DFT results

HSE06 ΔSCF on r2SCAN+rVV10 geometries run on a-InGaZnO₄ (6.9 OH/nm²), Si atom (in Cl5Si2; bonded to 2 Cl and Si, and to O of the surface) of the adsorbed product of the step O-H* + Si2Cl6 → O-Si(SiCl3)Cl2* + HCl (SiCl3 = trichlorosilyl), at a coverage of 0.86/nm² (remark: not checked against measurements; one small patch, and a learned potential made the glass; the surface is metastable, as it has a lower form; the product may have lower forms) finished: ΔBE(Si 2p3/2) vs. Si bonded to 3 Cl and Si in Si₂Cl₆(g) = -1.73 eV
HSE06-D3(BJ)//r2SCAN+rVV10 run on a-SiO₂ (4.1 OH/nm²), reaction OH* + HexSH → C6H13S* + H2O (HexSH = hexanethiol), A = 1.45 nm² per cell (remark: not checked against measurements; one patch of a glass that a learned potential made; the slab has a lower form) finished: reaction energy before product desorption, relative to the separated reactants = -0.21 eV, overall reaction energy, separated reactants to separated products = 0.15 eV, ΔE_r for non-interacting reactants going to non-interacting products, with the surface annealed = 0.01 eV, desorption energy of the gaseous by-product = 0.36 eV